At the r²SCAN+SOC level, the (100) facet of K2LaReN4 (I-4) (12.1 Å thick film) shows a calculated band gap of 2.44 eV.

At the r²SCAN level, Y2Cu8AlGa3 (P-4m2) shows a density of 7.464 g/cm³, a mean distance to the nearest neighbour of 2.499 Å, a lattice constant a of 6.372 Å, a lattice constant c of 5.054 Å, a mean distance from Al to its 10 nearest neighbours of 2.608 Å and a mean distance from Ga to its 10 nearest neighbours of 2.620 Å.

According to rev-vdW-DF2, Zr4SiGeAs2Te4 (I-42m) (remark: doubtful: the cells may differ in a second way, such as a distortion that only some of them made, so their differences needn't come from the stated change) has an energy of mixing from Zr2GeAsTe2 and Zr2SiAsTe2 in the P-4m2 structure of 9.448 meV/atom.

At the MACE-MPA-0 (machine-learned potential) level, Co4NiCu2 (R3m) (remark: without LO-TO splitting) shows a top optical phonon of 258 cm-1.

At the r²SCAN level, NiSbAs (Pmn21) shows a lattice constant a of 3.734 Å, a lattice constant b of 4.936 Å and a lattice constant c of 6.055 Å.

According to r²SCAN+D4, the (11-20) facet of BaCaAs2 (P-6m2) (11.8 Å thick film) has a surface energy of 0.86 J/m2.

According to rev-vdW-DF2, the (100) facet of CsCdInP2 (C2/m) (13.7 Å thick film) has an ionization energy of 3.72 eV.

At the LDA level, an As atom occupying a S lattice site in Zn3SSe2 (Cc) (substitution level 1/6) (remark: doubtful: it includes the strain energy of another functional's geometry) shows a substitution energy of 2.62 eV.

At the LDA level, HfNi2As2 (P-3m1) shows a density of states within about 0.2 eV of the Fermi level of 0.585 states/eV per atom.

According to r²SCAN+SOC, the (010) facet of CuGe2As3 (Imm2) (11.8 Å thick film) has a surface energy of 0.74 J/m2.

At the HISS level, calcium titanium oxide (R-3) shows a calculated widest gap near the Fermi level of 6.287 eV and a calculated gap between filled and empty levels of 6.287 eV. Experimentally, CaTiO3 (perovskite, Pnma) has a band gap of 3.5 eV (approximate).

At the GGA-PBEsol level, the (110) surface of CaYCu2Ga4 (Amm2) (7.1 Å film) shows a surface energy of 1.31 J/m2.

At the AM05 level, Sn substituting for Ga (6-fold site) in LaNiGa3 (I4mm) (1 in 15) shows a density of states within about 0.4 eV of the Fermi level of 0.469 states/eV per atom.

At the mTASK level, Bi2GeO5 (Cmc21) shows a calculated band gap of 4.10 eV. In experiments on Bi2GeO5 (orthorhombic, Cmc21), the optical gap is 3.35 eV (powder, nanostructure, from absorption edge near 370 nm, nanosheet microflowers, UV-vis diffuse reflectance).

According to PET-OMat-S (machine-learned potential), the (100) surface of FePt4Ni3 (I4/mmm) (9.5 Å film) has a surface energy of 2.12 J/m2.

At the N12 level, a neutral Li interstitial in Ba2ZrSnO6 (Fm-3m) (40-atom cell, from the pure elements) shows a defect formation energy of 2.87 eV.

According to r²SCAN, the (110) surface of Mg3VRh4 (P4/mmm) (8.6 Å film) has a mean distance to the nearest neighbour of 2.573 Å, a distance between the film's outermost nuclei of 6.799 Å and a shortest distance between two atoms of 2.395 Å.

According to GGA-PBEsol, a neutral Rb vacancy in CsRb2Ag3Bi2 (R-3m) (32-atom cell) has a calculated widest gap near the Fermi level of 0.720 eV and a calculated gap between filled and empty levels of 0.000 eV.

At the HISS level, the (11-20) surface of MoNiCu (P-6m2) (6.1 Å film) shows a work function of 4.87 eV.

According to HSE, La2PdIn2 (C2/m) (remark: doubtful: it includes the strain energy of another functional's geometry) has an energy of formation of -0.76 eV/atom.

According to optB88-vdW, a neutral O-site vacancy (site 4 of 6) in LaTa3O9 (Pnma) (52 atoms per supercell, pure elements as reference) (remark: doubtful: it includes the strain energy of another functional's geometry) has a defect formation energy of 5.81 eV.

According to GGA-PBEsol, a Mo atom occupying a Nb lattice site (site 2 of 2) in NbIr (Pmma) (substitution level 1/12) has a density of states within about 0.4 eV of the Fermi level of 0.817 states/eV per atom.

According to MS2, an In atom occupying a Si lattice site (site 1 of 2) in MgBeSi2P4 (I-4) (substitution level 1/10) has a net spin moment of the cell of 0.942 μB and a largest spin moment on one atom of 0.063 μB.

According to HSE, the (100) facet of YBiSe (P4/nmm) (4.2 Å thick film) (remark: doubtful: it includes the strain energy of another functional's geometry) has a surface energy of 0.22 J/m2.

At the HSE level, the (10-10) facet of Ca2VIr3 (P63/mmc) (4.7 Å thick film) shows a calculated band gap of 0.00 eV.

At the r²SCAN level, a Hf atom occupying a Ta lattice site (next to 8 Ta) in Ta7Mo (C2/m) (substitution level 1/28) shows a density of states within about 0.4 eV of the Fermi level of 1.158 states/eV per atom.

According to r²SCAN+D3(BJ), the (010) facet of Mg6S5Se (C2/m) (5.5 Å thick film) has an ionization energy of 4.81 eV.

At the GGA-PBEsol level, a neutral Au interstitial in Zr4Au3In (P4/mmm) (32-atom cell, from the pure elements) shows a defect formation energy of 2.08 eV.

According to r²SCAN, a Mg atom occupying a Ti lattice site (site 2 of 2) in Ti4TaV3C4 (R3m) (substitution level 1/8) has a lattice constant a of 5.995 Å, a lattice constant c of 14.49 Å, a mean distance from the doped site to its 3 nearest neighbours of 2.208 Å and a change in volume per atom of 1.140 %.

According to r²SCAN+rVV10, the (110) facet of MgMnF4 (C2/c) (9.2 Å thick film) has an electron affinity of 2.30 eV.

At the r²SCAN level, a P atom occupying an As lattice site (next to 2 B) in InGaBAs3 (Imm2) (substitution level 1/15) shows a substitution energy of -0.12 eV.

According to HSEsol, HfZn3Ga3 (R-3m) has a bulk modulus of 90 GPa.